DFT results

Compound  Space group  Functional  Remark  Result
Ti4As3  I-43d  r2SCAN  -  plasma energy ħω_p 2.6 eV; rms Fermi velocity √⟨v_F²⟩ 0.23 ×10⁶ m/s; electronic density of states N(EF) for both spin directions 0.81 per eV per atom; λe-ph 0.77; transport EPC parameter 0.76; energy below which phonons contribute 50% of the transport coupling constant λtr 21 meV
SrPdRuO6  P312  r2SCAN  has imaginary modes; without LO-TO splitting  top zone-centre optical mode 682 cm^-1